Crystal; Symmetry; Method; Real part of the dielectric function at 633 nm; Imaginary part of the dielectric function at 633 nm
Pt2PdRh8; C2/m, No. 12; r²SCAN; -35; 28